First-principles data

Calculations on rhombohedral LN (space group R3c) (LiNbO3-type structure, in tension along [10-11], other stresses relaxed) with r2SCAN yield a stored elastic energy at 1% elongation of 0.5 meV per atom, a stored elastic energy at 2.5% elongation of 3.4 meV per atom, a stored elastic energy at 5% elongation of 12.8 meV per atom, a stored elastic energy at 7.5% elongation of 27.1 meV per atom, a stored elastic energy at 8.1% elongation of 31.2 meV per atom and a stored elastic energy at 8.8% elongation of 35.4 meV per atom.
With r2SCAN, we obtain for cubic indium(III) phosphide (space group F-43m) (in shear on (111) along [11-2], other stresses relaxed) a stored elastic energy under 42% shear deformation of 231.3 meV per atom and a stored elastic energy under 45.5% shear deformation of 257.9 meV per atom.
With r2SCAN, we obtain for hexagonal aluminum nitride (space group P63mc) (wurtzite structure, in tension along [0001], other stresses relaxed) a stored elastic energy at 15% elongation of 237.0 meV per atom, a stored elastic energy at 15.8% elongation of 257.1 meV per atom, a stored elastic energy at 17.5% elongation of 304.0 meV per atom and a stored elastic energy at 20% elongation of 366.3 meV per atom.
Calculations on an ordered alloy formed by replacing 1 out of every 16 Ge atoms with Mg in germanium (space group Fd-3m) (neutral Ge15Mg cell of symmetry F-43m, in shear on (111) along [11-2], other stresses relaxed) with r2SCAN yield a stored elastic energy under 1.4% shear deformation of 0.4 meV per atom, a stored elastic energy under 3.5% shear deformation of 2.4 meV per atom, a stored elastic energy under 7% shear deformation of 9.1 meV per atom, a stored elastic energy under 10.5% shear deformation of 20.4 meV per atom, a stored elastic energy under 14% shear deformation of 36.0 meV per atom and a stored elastic energy under 17.5% shear deformation of 55.4 meV per atom.
With r2SCAN, we obtain for an ordered alloy formed by replacing 1 out of every 16 Si atoms with Be in silicon (space group Fd-3m) (neutral Si15Be cell of symmetry F-43m, in shear on (111) along [11-2], other stresses relaxed) a stored elastic energy under 42% shear deformation of 321.4 meV per atom.
With r2SCAN, we obtain for hexagonal gallium(III) nitride (space group P63mc) (wurtzite structure, in shear on (0001) along [2-1-10], other stresses relaxed) a stored elastic energy under 1.4% shear deformation of 0.7 meV per atom, a stored elastic energy under 3.5% shear deformation of 4.2 meV per atom, a stored elastic energy under 7% shear deformation of 16.7 meV per atom, a stored elastic energy under 10.5% shear deformation of 37.3 meV per atom, a stored elastic energy under 14% shear deformation of 65.5 meV per atom and a stored elastic energy under 17.5% shear deformation of 100.6 meV per atom.
Calculations on an ordered alloy with Sb on 1 of 4 As sites in GaAs (space group F-43m) (neutral Ga4As3Sb cell of symmetry P-43m, in tension along [111], other stresses relaxed) with r2SCAN yield a stored elastic energy at 15% elongation of 165.9 meV per atom, a stored elastic energy at 16.2% elongation of 187.3 meV per atom and a stored elastic energy at 17.5% elongation of 208.1 meV per atom.
With r2SCAN, we obtain for cubic copper (space group Fm-3m) (in uniaxial strain normal to (100), lateral lattice held) (remark: past the first instability in r2SCAN) a stored elastic energy at 18% elongation of 170.2 meV per atom, a stored elastic energy at 21% elongation of 220.0 meV per atom, a stored elastic energy at 21.8% elongation of 232.6 meV per atom, a stored elastic energy at 22.5% elongation of 245.7 meV per atom, a stored elastic energy at 24% elongation of 272.4 meV per atom and a stored elastic energy at 27% elongation of 327.5 meV per atom.